1. (001) ScMnGe surface (P4/nmm, #129), 20.2-Å-thick slab: GGA-PBEsol workfunction 3.24 eV
2. (11-20) HfTi2C2 surface (R-3m, #166), 6.3-Å-thick slab: SOGGA workfunction 3.26 eV
3. (010) In2AlSb3 surface (Cm, #8), 8.6-Å-thick slab: r²SCAN workfunction 4.37 eV
4. (11-20) Y2CuAs2 surface (P6_3/mmc, #194), 4.1-Å-thick slab: r²SCAN workfunction 3.67 eV
5. (110) VW8 surface (I4/mmm, #139), 19.9-Å-thick slab: BEEF-vdW workfunction 4.99 eV
6. (110) Ta5Ru surface (C2/m, #12), 9.2-Å-thick slab: LDA workfunction 4.03 eV
7. Fe2Pd8Au (C2/m), (001) surface, 11.8 Å film: GGA-PBEsol workfunction 4.63 eV
8. (10-10) Mg6AuBi2 surface (P-62m, #189), 19.8-Å-thick slab: r2SCAN+SOC workfunction 3.70 eV
9. (10-10) Hf6Sb2As surface (P-62m, #189), 12.9-Å-thick slab: vdW-DF workfunction 3.60 eV
10. (11-20) HfV3C4 surface (R-3m, #166), 7.5-Å-thick slab: r²SCAN workfunction 3.81 eV
11. (001) BaNiSb surface (P2_13, #198), 13.6-Å-thick slab: HISS workfunction 3.29 eV
12. (010) TiTaW2 surface (Imm2, #44), 6.8-Å-thick slab: r²SCAN workfunction 4.78 eV